Simulation summary

- clean C54-TiSi2(001), Si atom (bonded to H, and to 2 Si and 2 Ti of the surface) of intact adsorbed Si2H6, surface coverage 0.64 nm⁻²: RPBE ΔSCF on r2SCAN+rVV10 geometries (remark: its lab check passed, but had no case like this; the thin slab distorts; the surface is metastable, as it has a lower form; partly dissociated, with a bond stretched by over 18%; at best metastable, as a reacted form is lower) core-level Si 2p3/2 binding energy (from the Fermi level, calibrated to one measured line) 99.84 eV, core-level Si 2p3/2 binding-energy shift (relative to the substrate's own line) 0.77 eV
- alpha-quartz SiO2(0001) bearing 9.7 geminal silanol groups per square nanometer, surface Si atom (bonded to 3 O, and to F of the adsorbate; 1.1 Å below the adsorbate-free surface's top heavy atom) beside reacted F2 (split into FHO (with OH from the slab, with no bond to the surface) and F (on Si)), surface coverage 0.70 nm⁻²: r2SCAN ΔSCF on r2SCAN+rVV10 geometries (remark: its lab check passed, but had no case like this; other products may be lower) core-level Si 2p3/2 binding energy (from the vacuum level of the adsorbate-free surface, calibrated to one measured line) 109.18 eV, core-level Si 2p3/2 binding-energy shift (relative to the substrate's own line) 0.49 eV, initial-state part of the Si 2p3/2 shift (relative to the substrate's own line) 0.15 eV, final-state (screening) part of the Si 2p3/2 shift (relative to the substrate's own line) 0.34 eV
- Si3N4 (amorphous, 4.3 NH2 + 4.3 NH per nm²), surface Si atom (bonded to 3 N, and to O of the adsorbate; 2.2 Å below the adsorbate-free surface's top heavy atom) beside reacted butanal (inserted into a surface Si-N bond), surface coverage 0.86 nm⁻²: r2SCAN ΔSCF on r2SCAN+rVV10 geometries (remark: its lab check passed, but had no case like this; one small patch, and a learned potential made the glass; the surface is metastable, as it has a lower form; other products may be lower) core-level Si 2p3/2 binding energy (from the vacuum level of the adsorbate-free surface, calibrated to one measured line) 105.22 eV, core-level Si 2p3/2 binding-energy shift (relative to the substrate's own line) -0.02 eV, initial-state part of the Si 2p3/2 shift (relative to the substrate's own line) -0.18 eV, final-state (screening) part of the Si 2p3/2 shift (relative to the substrate's own line) 0.16 eV
- Ge(100)-2×1 surface saturated with H–Ge–Ge–SH dimers, all oriented the same way within a row, Si atom (in C3H9Si; bonded to 3 C, and to S of the surface) of the adsorbed product of the step S-H* + SiMe3(NMe2) → S-SiMe3* + HNMe2, surface coverage 0.78 nm⁻²: PBEsol ΔSCF on r2SCAN+rVV10 geometries (remark: its lab check passed, but had no case like this; the product may have lower forms) core-level Si 2p3/2 binding energy (from the vacuum level of the adsorbate-free surface, calibrated to one measured line) 105.38 eV
- bare Si(111), with adatoms and rest atoms (2×2), surface Si atom (bonded to 3 Si, and to Hf of the adsorbate; 1.1 Å below the adsorbate-free surface's top heavy atom) beside reacted HfCl4 (split into Cl3Hf (on Si) and Cl (on Si)), surface coverage 0.65 nm⁻²: PBEsol ΔSCF on r2SCAN+rVV10 geometries (remark: its lab check passed, but had no case like this; the real surface's full reconstruction is left out; other products may be lower) core-level Si 2p3/2 binding energy (from the vacuum level of the adsorbate-free surface, calibrated to one measured line) 104.05 eV, core-level Si 2p3/2 binding-energy shift (relative to the substrate's own line) -0.18 eV
- bare monoclinic ZrO2(-111), Si atom (bonded to 3 C and Cl) of intact adsorbed SiMe3Cl, coverage 0.75 per nm²: PBEsol ΔSCF on r2SCAN+rVV10 geometries (remark: its lab check passed, but had no case like this; at best metastable, as a reacted form is lower) core-level Si 2p3/2 binding energy (from the vacuum level of the adsorbate-free surface, calibrated to one measured line) 106.70 eV
- uncovered (111) face of CoSi2 with a terminal silicon–cobalt–silicon trilayer, surface Si atom (bonded to 3 Co and 3 Si, and to Co of the adsorbate; 0.1 Å above the adsorbate-free surface's top heavy atom) beside reacted Co2(CO)8 (split into 2 × C4CoO4 (on Co and Si)), surface coverage 0.91 nm⁻²: PBEsol ΔSCF on r2SCAN+rVV10 geometries (remark: its lab check passed, but had no case like this; other products may be lower) core-level Si 2p3/2 binding energy (from the Fermi level, calibrated to one measured line) 99.33 eV, core-level Si 2p3/2 binding-energy shift (relative to the substrate's own line) -0.24 eV
- bare (010) surface of NiSi (space group Pnma, b < a and b < c), surface Si atom (bonded to 4 Ni and Si, and to Pt of the adsorbate; 0.3 Å above the adsorbate-free surface's top heavy atom) beside reacted Pt(MeCp)Me3 (split into C8H13Pt (on Si) and CH3 (on Si)), surface coverage 0.89 nm⁻²: r2SCAN ΔSCF on r2SCAN+rVV10 geometries (remark: its lab check passed, but had no case like this; the thin slab distorts; the surface is metastable, as it has a lower form; other products may be lower) core-level Si 2p3/2 binding energy (from the Fermi level, calibrated to one measured line) 99.38 eV, core-level Si 2p3/2 binding-energy shift (relative to the substrate's own line) -0.19 eV, initial-state part of the Si 2p3/2 shift (relative to the substrate's own line) -0.14 eV, final-state (screening) part of the Si 2p3/2 shift (relative to the substrate's own line) -0.05 eV
- bare (0001) surface of α-Al2O3, Si atom (bonded to 2 C and 2 N) of intact adsorbed SiMe2(NMe2)2, surface coverage 0.73 nm⁻²: r2SCAN ΔSCF on r2SCAN+rVV10 geometries (remark: its lab check passed, but had no case like this; at best metastable, as a reacted form is lower) core-level Si 2p3/2 binding energy (from the vacuum level of the adsorbate-free surface, calibrated to one measured line) 107.46 eV
- bare W(110), Si atom (bonded to 4 F, and to W of the surface) of intact adsorbed SiF4, coverage 0.88 per nm²: PBEsol ΔSCF on r2SCAN+rVV10 geometries (remark: its lab check passed, but had no case like this; partly dissociated, with a bond stretched by over 18%; at best metastable, as a reacted form is lower) core-level Si 2p3/2 binding energy (from the Fermi level, calibrated to one measured line) 101.86 eV
- bare (111)-oriented copper surface, Si atom (in Br3Si; bonded to 3 Br, and to 3 Cu of the surface) of reacted SiBr4 (split into Br3Si (on Cu) and Br (on Cu)), surface coverage 1.14 nm⁻²: RPBE ΔSCF on r2SCAN+rVV10 geometries (remark: its lab check passed, but had no case like this; other products may be lower) core-level Si 2p3/2 binding energy (from the Fermi level, calibrated to one measured line) 101.27 eV
- bare TiN(100), Si atom (bonded to 4 H, and to N of the surface) of intact adsorbed SiH4, coverage 0.86 per nm²: r2SCAN ΔSCF on r2SCAN+rVV10 geometries (remark: its lab check passed, but had no case like this) core-level Si 2p3/2 binding energy (from the Fermi level, calibrated to one measured line) 101.47 eV
- amorphous HfO2 surface with OH at an areal density of 6.7 nm⁻², Si atom (in C3H9Si; bonded to 3 C, and to O of the surface) of the adsorbed product of the step O-H* + SiMe3(NMe2) → O-SiMe3* + HNMe2, surface coverage 0.84 nm⁻²: HSE06 ΔSCF on r2SCAN+rVV10 geometries (remark: its lab check passed, but had no case like this; one small patch, and a learned potential made the glass; the product may have lower forms) core-level Si 2p3/2 binding energy (from the vacuum level of the adsorbate-free surface, calibrated to one measured line) 105.17 eV
- (2×1)-reconstructed Si0.5Ge0.5(100) with each dimer atom capped by a single H, surface Si atom (bonded to H, Si and Ge, and to Si of the adsorbate; 0.1 Å above the adsorbate-free surface's top heavy atom) beside reacted SiH2 (inserted into a surface Ge-Si bond), surface coverage 0.82 nm⁻²: HSE06 ΔSCF on r2SCAN+rVV10 geometries (remark: its lab check passed, but had no case like this; one random arrangement of the alloy; other products may be lower) core-level Si 2p3/2 binding energy (from the vacuum level of the adsorbate-free surface, calibrated to one measured line) 104.18 eV, core-level Si 2p3/2 binding-energy shift (relative to the substrate's own line) 0.18 eV
- clean NiAl(110) surface, Si atom (bonded to H and N, and to 2 Ni of the surface) of intact adsorbed SiH3(NiPr2), surface coverage 1.08 nm⁻²: PBEsol ΔSCF on r2SCAN+rVV10 geometries (remark: its lab check passed, but had no case like this; partly dissociated, with a bond stretched by over 18%) core-level Si 2p3/2 binding energy (from the Fermi level, calibrated to one measured line) 100.45 eV
- bare (110)-oriented molybdenum surface, Si atom (bonded to O and 3 C) of intact adsorbed SiMe3(OEt), surface coverage 0.89 nm⁻²: RPBE ΔSCF on r2SCAN+rVV10 geometries (remark: its lab check passed, but had no case like this; the hole is probably overscreened in this small cell) core-level Si 2p3/2 binding energy (from the Fermi level, calibrated to one measured line) 101.62 eV
- Ir(111) surface with a 1/4 ML (2×2) oxygen overlayer in fcc hollow sites, Si atom (bonded to H and 3 C) of intact adsorbed SiHMe3, surface coverage 0.98 nm⁻²: r2SCAN ΔSCF on r2SCAN+rVV10 geometries (remark: its lab check passed, but had no case like this; at best metastable, as a reacted form is lower) core-level Si 2p3/2 binding energy (from the Fermi level, calibrated to one measured line) 100.06 eV
- gaseous tetramethoxysilane (Si(OMe)4), Si atom (bonded to 4 O), free molecule: r2SCAN ΔSCF on r2SCAN+rVV10 geometries core-level Si 2p3/2 binding energy (from the vacuum level, calibrated to one measured line) 107.75 eV, core-level Si 2p3/2 binding-energy shift (relative to Si bonded to 4 H in gaseous SiH4) 0.65 eV, initial-state part of the Si 2p3/2 shift (relative to Si bonded to 4 H in gaseous SiH4) 0.71 eV, final-state (screening) part of the Si 2p3/2 shift (relative to Si bonded to 4 H in gaseous SiH4) -0.06 eV
- clean MgO(100) surface, Si atom (bonded to 3 H and N, and to O of the surface) of intact adsorbed trisilylamine, surface coverage 0.71 nm⁻²: HSE06 ΔSCF on r2SCAN+rVV10 geometries (remark: its lab check passed, but had no case like this; at best metastable, as a reacted form is lower) core-level Si 2p3/2 binding energy (from the vacuum level of the adsorbate-free surface, calibrated to one measured line) 105.58 eV